Within HISS, tetragonal V$_3$Se (No. 121) ([001] axis strained uniaxially by +1.5%) is found to have a density of states within about 0.4 eV of the Fermi level of 0.442 states/eV per atom.

Within rev-vdW-DF2, Mo3ReS6Te2 (Imm2, #44) ((010) plane strained biaxially by +1.5%) is found to have a density of states within about 0.4 eV of the Fermi level of 0.328 states/eV per atom, an energy relative to the unstrained cell of 4.972 meV/atom and a mean in-plane stress, positive in tension of 2.726 GPa.